Computed values

| compound | symmetry | system | functional | remark | calculated band gap [eV] | experiment |
|---|---|---|---|---|---|---|
| Pd5Au | P4/mmm | - | DFT-HSE06 | doubtful: it relaxed to a cell whose proportions differ from the given one's by over 8% | 0.0 | - |
| AgZnAsS4 | I-4 | - | DFT-HSE06 | - | 2.6 | - |
| Ag2CdSiSTe3 | Cm | - | TM | - | 0.8 | - |
| MgBe3P2N6 | P1 | - | sX-LDA | - | 5.9 | - |
| LiYSe2 | I41/amd | on the lattice of LiYS2 | LAK | - | 1.9 | - |
| Nb2MoO8 | P1 | +0.8% biaxial strain in the (001) plane | DFT-HSE06 | - | 3.4 | - |
| NaRhS2 | R-3m | - | DFT-r2SCAN | - | 1.2 | - |
| RaSr2Se3 | P-3m1 | - | DFT-HSE06 | - | 3.0 | - |
| Mg2Sc2MoWO8 | C2/m | +1.5% uniaxial strain along [010], other dimensions held | DFT-HSE06 | not the ground state | 1.8 | - |
| Al3InSe8 | Cm | - | PBEsol+D3(BJ) | - | 0.4 | - |
| K4AgCl5 | R-3m | - | DFT-PBEsol | - | 2.8 | - |
| zinc-blende SiGe | F-43m | at 1.5 GPa | DFT-r2SCAN | - | 0.7 | Si0.5Ge0.5 (alloy, amorphous): optical gap 1.45 eV (film, hydrogenated a-Si,Ge:H, about 50 at.% Ge, glow discharge, Tauc plot) |